First-principles data

Calculations on Sc3RbK2Te6 (space group #8) with r2SCAN meta-GGA yield an atomic volume of 33.4 Å3/atom.

Calculations on KMg4P3 (space group P4/mmm) with AM05 yield an atomic volume of 24.0 Å3/atom.

With HSE06 hybrid DFT, we obtain for MoPt2-type Pt2W (under biaxial strain of +2% in the (001) plane) an atomic volume of 15.4 Å3/atom.

With mBEEF, we obtain for CdMgS2 (space group #160) (under biaxial strain of -1.5% in the (0001) plane) an atomic volume of 23.7 Å3/atom.

Calculations on Ba5Ca (space group P4/mmm) with rMS-RPBEl yield an atomic volume of 64.4 Å3/atom.

With r2SCAN meta-GGA, we obtain for In2Ru3Ta (space group #123) an atomic volume of 16.2 Å3/atom.

Calculations on In2AgNaS2Te2 (space group #5) with r2SCAN meta-GGA yield an atomic volume of 29.9 Å3/atom.

Calculations on RhZrLiSi (space group #216) with DFT-LDA yield an atomic volume of 14.1 Å3/atom.